Simulation summary

| formula | symmetry | method | remark | formation energy [eV per atom] |
|---|---|---|---|---|
| SbSe2 | C2/m | r2SCAN+D3(BJ) | - | -0.24 |
| Cs2AgCuBrCl5 | Fmm2 | DFT (LDA) | doubtful: it includes the strain energy of another functional's geometry | -1.30 |